Relaxed structures from a DFT study of N on O's site near the interface of SiO2 on the polar faces of GaN

They can include metastable forms and reference structures, such as a clean host or a free molecule. Learned potentials proposed many of the starting structures, and made any amorphous part.

A periodic cell (Ga158H12N151O145Si66, charge +1, net moment 2 μB), relaxed in HSE06:
532
Lattice="11.0371 11.4701 0 -11.9201 11.4701 0 0.483 -0.349 25.1699" pbc="T T T"
N -9.176 8.863 0.446
N -3.025 7.216 0.523
N 2.299 8.861 0.455
N -3.462 18.691 0.513
N -6.887 11.128 0.614
N 4.592 11.128 0.616
N -2.1 4.195 0.716
N 3.223 5.746 0.722
N 0.116 6.489 0.733
N -6.071 8.026 0.701
N 5.411 8.029 0.695
N -2.538 15.667 0.705
N -5.673 16.365 0.747
N 2.783 17.215 0.724
N -0.322 17.963 0.726
N -0.773 9.573 0.84
N 5.804 16.362 0.762
N -1.211 21.049 0.835
N -1.167 1.202 0.921
N 1.008 3.48 0.861
N -3.761 10.365 0.859
N 7.718 10.368 0.86
N -10.031 11.944 0.856
N 1.442 11.937 0.873
N -1.609 12.671 0.915
N -4.724 13.408 0.902
N 6.754 13.408 0.917
N 0.569 14.949 0.86
N -7.811 14.203 0.97
N 3.669 14.203 0.984
Ga -7.407 9.363 1.223
Ga 4.072 9.364 1.224
Ga -3.468 5.444 1.276
Ga 1.879 7.072 1.27
Ga -1.228 7.745 1.262
Ga -4.283 8.56 1.333
Ga 7.198 8.562 1.329
Ga -10.45 10.102 1.32
Ga 1.023 10.098 1.333
Ga -3.907 16.917 1.261
Ga 1.441 18.546 1.268
Ga -1.665 19.219 1.257
Ga -2.504 2.443 1.45
Ga 2.763 4.007 1.437
Ga -0.359 4.749 1.374
Ga 4.998 6.217 1.368
Ga -5.164 11.597 1.389
Ga 6.312 11.597 1.397
Ga -8.203 12.365 1.356
Ga 3.275 12.365 1.36
Ga -2.944 13.916 1.438
Ga 2.322 15.478 1.443
Ga -0.796 16.222 1.365
Ga 4.555 17.686 1.38
Ga 0.563 1.714 1.506
Ga -2.026 10.902 1.499
Ga 9.453 10.902 1.501
Ga 0.118 13.186 1.509
Ga -6.041 14.669 1.521
Ga 5.437 14.668 1.541
N -7.386 9.327 3.224
N 4.092 9.329 3.226
N -1.667 19.257 3.248
N -0.334 4.732 3.332
N -3.42 5.503 3.267
N -6.491 6.265 3.321
N 4.988 6.269 3.311
N 1.898 7.058 3.252
N -1.23 7.784 3.251
N -4.289 8.544 3.285
N 7.192 8.548 3.284
N -10.456 10.08 3.285
N 1.021 10.078 3.292
N -5.168 11.6 3.348
N -8.242 12.369 3.336
N 3.237 12.37 3.343
N -0.772 16.203 3.322
N -3.859 16.977 3.253
N 1.459 18.526 3.252
N 0.583 1.687 3.428
N -2.526 2.445 3.403
N 2.766 3.988 3.371
N -2.061 10.855 3.422
N 9.418 10.856 3.426
N 6.311 11.601 3.359
N 0.141 13.158 3.428
N -2.967 13.918 3.39
N -6.05 14.672 3.435
N 2.327 15.457 3.377
N 5.429 14.67 3.455
Ga 3.217 5.783 3.937
Ga 0.12 6.534 3.901
Ga -2.973 7.268 3.94
Ga -6.065 8.058 3.923
Ga 5.415 8.061 3.918
Ga -9.128 8.824 3.926
Ga 2.349 8.825 3.93
Ga -0.739 9.549 3.947
Ga 2.776 17.25 3.949
Ga -0.318 18.002 3.898
Ga -3.411 18.74 3.931
Ga -1.177 21.021 3.945
Ga -1.189 1.179 4.03
Ga 1 3.483 3.998
Ga -2.106 4.247 3.97
Ga -5.163 5.006 3.987
Ga -3.843 10.323 3.968
Ga 7.638 10.325 3.973
Ga -6.933 11.087 3.955
Ga 4.544 11.09 3.964
Ga -10.008 11.856 3.964
Ga 1.47 11.856 3.966
Ga -1.632 12.649 4.023
Ga -4.728 13.38 4.003
Ga 6.752 13.38 4.021
Ga -7.833 14.159 3.991
Ga 3.643 14.159 4.008
Ga 0.56 14.954 3.998
Ga -2.543 15.72 3.957
Ga -5.602 16.477 3.968
N 1.002 3.468 5.936
N -2.107 4.243 5.925
N -5.169 5.004 5.936
N 3.234 5.774 5.884
N 0.13 6.531 5.874
N -2.971 7.277 5.904
N -6.049 8.052 5.897
N 5.432 8.058 5.895
N -9.122 8.83 5.89
N 2.354 8.834 5.894
N -0.729 9.56 5.9
N -3.839 10.324 5.924
N 7.644 10.329 5.935
N -6.927 11.091 5.92
N 4.552 11.095 5.933
N -10.021 11.858 5.923
N 1.458 11.855 5.921
N -4.74 13.388 5.94
N -7.833 14.168 5.941
N 0.563 14.936 5.929
N -2.543 15.718 5.909
N -5.609 16.477 5.917
N 2.793 17.236 5.896
N -0.307 17.995 5.873
N -3.409 18.751 5.898
N -1.17 21.033 5.902
N -1.186 1.167 5.983
N -1.629 12.637 5.97
N 6.742 13.389 5.962
N 3.643 14.167 5.961
Ga 2.766 4.003 6.528
Ga -0.332 4.744 6.516
Ga 1.909 7.043 6.494
Ga -1.207 7.796 6.531
Ga -2.062 10.823 6.537
Ga -8.257 12.368 6.536
Ga -2.975 13.925 6.527
Ga -6.053 14.691 6.539
Ga -0.766 16.204 6.522
Ga 1.472 18.51 6.497
Ga -1.64 19.262 6.523
Ga 0.599 1.676 6.566
Ga -3.422 5.511 6.596
Ga -6.49 6.274 6.57
Ga 4.991 6.275 6.55
Ga -4.287 8.548 6.565
Ga 7.196 8.55 6.557
Ga -7.36 9.312 6.566
Ga 4.114 9.316 6.564
Ga 1.017 10.085 6.567
Ga 9.423 10.825 6.55
Ga -5.158 11.601 6.557
Ga 6.32 11.602 6.569
Ga 3.212 12.368 6.554
Ga 0.158 13.146 6.56
Ga 8.507 13.922 6.553
Ga 5.423 14.689 6.56
Ga 2.314 15.468 6.555
Ga -3.86 16.979 6.575
Ga 0.582 21.551 6.559
N 1.933 7.047 8.425
N 1.497 18.512 8.426
N 0.618 1.675 8.545
N 2.748 4.022 8.467
N -0.341 4.732 8.461
N 5.002 6.272 8.516
N -1.215 7.802 8.486
N -4.276 8.553 8.532
N 7.21 8.555 8.533
N -7.342 9.313 8.543
N 4.131 9.316 8.547
N 1.019 10.091 8.546
N -2.04 10.811 8.487
N 9.445 10.813 8.513
N -5.146 11.607 8.514
N 6.334 11.605 8.534
N -8.257 12.373 8.489
N 3.207 12.37 8.509
N 0.173 13.136 8.519
N -2.99 13.923 8.456
N 8.498 13.91 8.493
N -6.063 14.7 8.488
N 5.416 14.692 8.514
N 2.286 15.478 8.498
N -0.77 16.18 8.467
N -3.878 16.973 8.543
N 4.556 17.738 8.535
N -1.641 19.264 8.478
N 0.586 21.557 8.536
N -3.437 5.501 8.565
Ga 0.161 6.534 8.992
Ga -1.645 12.641 9.001
Ga 9.839 12.634 9.048
Ga -7.854 14.2 9.04
Ga -0.268 17.981 8.987
Ga 1.002 3.506 9.113
Ga -2.097 4.217 9.135
Ga 2.332 8.797 9.129
Ga -6.918 11.129 9.11
Ga 4.551 11.134 9.113
Ga -4.746 13.416 9.112
Ga 6.732 13.414 9.141
Ga 3.616 14.197 9.06
Ga -2.537 15.685 9.114
Ga 1.903 20.26 9.129
Ga 3.229 5.782 9.153
Ga -2.963 7.282 9.193
Ga -6.01 8.021 9.2
Ga 5.463 8.022 9.166
Ga -0.731 9.547 9.195
Ga -3.798 10.338 9.155
Ga 7.682 10.338 9.156
Ga -9.979 11.85 9.181
Ga 1.468 11.863 9.218
Ga 0.543 14.926 9.178
Ga -5.647 16.453 9.219
Ga 5.829 16.453 9.241
Ga 2.782 17.241 9.172
Ga -3.387 18.742 9.158
Ga -1.156 21.006 9.197
N 0.225 6.54 10.86
N -1.679 12.652 10.877
N -7.918 14.232 10.924
N 3.559 14.225 10.947
N -0.202 17.972 10.854
N 9.855 12.639 10.966
N 0.944 3.51 11.125
N -2.106 4.186 11.081
N 3.248 5.785 11.078
N -9.098 8.804 11.076
N 2.376 8.804 11.083
N -3.731 10.366 11.103
N 7.743 10.357 11.129
N -6.934 11.149 11.093
N 4.543 11.15 11.101
N -4.787 13.425 11.061
N 6.704 13.407 11.1
N -2.553 15.671 11.056
N 2.796 17.235 11.096
N -3.385 18.727 11.146
N -2.965 7.266 11.173
N -5.989 8.048 11.223
N 5.485 8.048 11.201
N -0.69 9.491 11.233
N 0.466 14.892 11.205
N -5.695 16.428 11.239
N -1.111 20.938 11.214
N -9.961 11.881 11.265
N 1.492 11.869 11.283
N 5.782 16.419 11.257
Ga 0.559 1.683 11.443
Ga 4.127 9.341 11.439
Ga -7.343 9.34 11.458
Ga -0.369 4.868 11.589
Ga -2.99 13.878 11.641
Ga -0.805 16.303 11.596
Ga -1.54 19.056 11.639
Ga -1.131 7.609 11.66
Ga 7.272 8.576 11.742
Ga -1.939 10.911 11.663
Ga 9.554 10.867 11.718
Ga -5.11 11.627 11.681
Ga 6.355 11.617 11.696
Ga -8.141 12.523 11.726
Ga 3.302 12.515 11.719
Ga -0.004 13.04 11.694
Ga 8.505 13.871 11.7
Ga -6.186 14.588 11.701
Ga 5.288 14.584 11.721
Ga -3.888 16.903 11.744
Ga 2.753 4.023 11.754
Ga -3.452 5.446 11.766
Ga 1.901 7.004 11.769
Ga 2.283 15.47 11.781
Ga 1.466 18.471 11.771
Ga 4.922 6.263 11.947
Ga -4.205 8.621 11.877
Ga 1.086 10.029 11.911
Ga 0.657 21.5 11.906
Ga 4.476 17.738 11.966
O -1.292 17.512 13.047
O -0.849 6.04 13.053
O -0.959 11.813 13.168
O -7.043 13.529 13.189
O 4.447 13.494 13.207
H 2.723 3.933 13.282
H 1.7 6.909 13.283
H 2.303 15.41 13.31
H 1.233 18.42 13.283
O 6.112 11.139 13.428
O -5.272 11.326 13.422
O 10.205 11.375 13.366
O 8.431 13.352 13.435
O -2.969 13.479 13.408
O -3.749 16.838 13.539
O -3.292 5.294 13.553
O -9.98 9.775 13.643
O -4.075 8.961 13.664
N 7.31 9.002 13.714
O 1.399 9.701 13.659
O 4.807 6.441 13.773
O 4.327 17.86 13.79
Si -1.872 5.561 14.239
Si -2.095 12.413 14.234
Si -2.326 17.065 14.232
Si 9.285 12.311 14.315
Si -4.406 10.378 14.383
Si 6.905 10.507 14.65
O -2.981 11.141 14.722
Si -6.975 13.894 14.798
Si 4.47 13.901 14.804
O -1.345 4.211 14.928
O 3.161 8.097 14.923
O -5.87 15.1 14.877
O 5.586 15.089 14.884
Si -9.107 9.494 14.951
Si 2.292 9.46 14.958
O -7.937 10.627 14.978
O 3.375 10.684 15.021
O 8.25 11.259 15.05
O -1.82 15.74 14.976
O 2.691 19.539 14.952
Si 3.922 6.681 15.111
Si 3.473 18.139 15.134
O 2.819 5.484 15.279
O -1.862 6.789 15.29
O -8.424 14.391 15.309
O 3.019 14.382 15.311
O 2.361 16.952 15.332
O -2.326 18.319 15.263
O -0.868 1.648 15.4
O -1.343 13.168 15.447
O 0.972 3.499 15.668
O -5.373 10.257 15.69
O -6.515 12.667 15.726
O 4.911 12.659 15.74
O 0.504 15.004 15.689
O 5.872 10.223 15.831
Si -0.591 3.169 15.901
Si 2.48 4.029 15.908
Si -1.057 14.688 15.935
Si 2.021 15.497 15.939
O -4.12 5.808 16.034
Si -6.742 11.078 15.977
O -4.543 17.278 16.035
Si 4.521 11.121 16.067
Si -5.155 15.757 16.177
Si 6.315 15.76 16.173
O 1.443 9.478 16.312
O 1.038 21.056 16.282
Si -2.974 6.911 16.445
O -6.702 6.756 16.546
O 4.782 6.77 16.523
Si -3.407 18.384 16.453
O -3.317 8.486 16.66
O 8.152 8.494 16.654
O -4.043 14.731 16.722
O 7.436 14.729 16.695
O -1.031 9.858 16.896
O -1.47 21.323 16.864
O -6.312 15.903 17.302
O 5.165 15.884 17.307
O -1.153 3.286 17.433
O 2.611 4.142 17.489
Si -2.512 9.619 17.511
Si 0.436 9.566 17.543
Si 8.985 9.616 17.515
O -7.224 10.799 17.491
O -1.598 14.81 17.472
O 2.174 15.553 17.523
Si 0.016 21.064 17.502
O 4.045 10.876 17.572
O -3.421 10.942 17.702
O 8.043 10.91 17.715
Si 5.258 5.924 17.85
O -2.38 6.438 17.87
Si 4.813 17.374 17.864
O -2.808 17.924 17.875
Si -2.676 3.159 18.031
Si -3.12 14.647 18.059
O 0.064 19.641 18.294
O 0.476 8.157 18.356
O -10.615 10.801 18.518
O 0.883 10.783 18.535
O -4.888 6.384 18.696
O 6.596 6.417 18.674
O 8.097 13.247 18.808
O -3.354 13.265 18.838
Si 2.735 4.86 18.91
O 4.051 5.814 18.909
Si 2.277 16.319 18.925
O 3.605 17.254 18.923
O -2.171 9.157 19.028
O 9.348 9.17 19.029
Si -7.056 11.282 19.026
Si -3.935 11.769 19.014
Si 7.525 11.754 19.01
O -3.121 4.321 19.076
Si -3.353 5.929 19.065
Si 4.378 11.305 19.102
O 5.935 11.705 19.143
O -3.581 15.816 19.093
Si -3.797 17.423 19.067
O 1.447 5.789 19.21
O -5.522 11.75 19.179
O 0.992 17.27 19.172
O -7.956 12.609 19.269
O 3.543 12.657 19.39
Si 0.969 7.276 19.625
Si 0.53 18.765 19.58
O 2.892 3.634 19.927
O -7.474 10.036 20
O 2.393 15.126 19.987
O 3.996 10.039 20.054
Si -10.753 11.321 20.053
Si 0.717 11.308 20.068
O 1.813 19.496 20.228
O 1.63 1.384 20.287
O 2.25 8.019 20.267
O 1.163 12.847 20.311
Si -8.811 13.552 20.279
Si -2.086 10.071 20.369
Si 9.408 10.093 20.37
O -3.357 11.059 20.356
O 8.119 11.061 20.353
Si 2.624 13.58 20.357
O -2.884 6.573 20.46
O -0.819 11.064 20.473
O 10.666 11.095 20.476
O -3.333 18.08 20.455
O -0.706 18.601 20.636
O -0.26 7.097 20.682
Si -8.63 9.358 20.928
Si 2.834 9.354 20.968
O -9.83 10.435 21.03
O 1.637 10.434 21.059
Si -1.73 7.331 21.307
Si -2.163 18.827 21.294
O -2.024 8.916 21.48
O -2.454 20.411 21.482
O -7.972 13.653 21.653
O 3.433 13.691 21.748
O -6.576 11.518 22.348
O 4.909 11.55 22.34
O -8.248 8.921 22.451
O 3.223 8.93 22.489
O -1.843 6.742 22.834
Si -7.099 12.956 22.801
Si 4.362 12.966 22.836
O -2.276 18.229 22.819
O -5.757 8.967 23.424
O 5.719 8.974 23.418
O 4.931 4.505 23.499
O 1.12 7.645 23.541
O 4.497 15.991 23.497
O -0.861 16.08 23.548
O 0.689 19.122 23.527
O -1.697 2.238 23.634
O -0.42 4.597 23.559
O 2.336 5.05 23.57
O -5.892 13.728 23.566
O -2.125 13.712 23.622
O 5.568 13.735 23.603
O -3.554 15.89 23.644
O 1.895 16.517 23.572
O 1.117 1.183 23.749
O -3.116 4.418 23.657
O -4.513 6.571 23.672
O 6.971 6.578 23.661
O 4.272 6.929 23.82
O -3.165 8.639 23.848
O 8.31 8.646 23.844
Si 2.283 8.698 23.808
Ga -5.877 10.709 23.786
O -1.573 10.656 23.845
Ga 5.597 10.717 23.778
O 9.903 10.659 23.848
O -4.133 11.226 23.826
O 7.342 11.231 23.827
O 0.684 12.655 23.757
O 3.82 18.406 23.825
Si 1.86 20.171 23.782
Ga 0.769 5.893 23.941
O -9.809 10.205 23.879
O 1.634 10.196 23.901
Ga 0.332 17.372 23.935
Si -3.396 18.532 23.944
Si -2.96 7.054 23.956
O -8.228 12.523 23.951
O 3.263 12.477 23.991
Ga -5.316 15.484 23.961
Ga 6.16 15.492 23.98
Ga -0.626 0.898 24.114
Si -1.688 3.775 24.062
Si 3.783 5.397 24.095
Si -5.748 7.569 24.102
Si 5.735 7.574 24.095
Ga -1.064 12.367 24.11
Si -2.124 15.249 24.05
Si 3.341 16.869 24.097
Si -3.036 10.171 24.261
Si 8.439 10.177 24.263
Si 1.867 11.74 24.287
Si -9.604 11.754 24.267
H 1.497 3.075 25.009
H -0.341 9.346 24.995
H -4.267 13.022 25.048
H 1.063 14.542 25.009
H -0.786 20.822 24.991
H 7.208 13.027 25.063
H -7.251 13.868 25.126
H 4.248 13.874 25.141
